{"compound": "Bi3Ca7O2", "space_group": "No. 139", "system": "(001) plane strained biaxially by +0.8%", "method": "r²SCAN", "DOS near E_F (about ±0.4 eV) [states/eV per atom]": 0.403, "E(ε) − E(0) [meV/atom]": 0.723, "average in-plane stress (σ_xx + σ_yy)/2 (tensile > 0) [GPa]": 0.553}
{"compound": "CrTi2MoN4", "space_group": "R3m", "method": "MACE-MPA-0 (machine-learned potential)", "c44 [GPa]": 128.8, "VRH Poisson's ratio": 0.333, "polycrystalline P-wave velocity [km s⁻¹]": 7.715, "isotropic aggregate V_S [km s⁻¹]": 3.857, "Debye temperature from elastic constants [K]": 608.1}